First-principles data

Q: What does r2SCAN give for CuZnAl [P-3m1]?
A: The ρ_calc is 6.42 g/cm³, the formation energy with respect to competing phases is 138 meV/atom, the cohesion energy is 3.01 eV/atom and the DOS(EF) is 0.30 per eV per atom.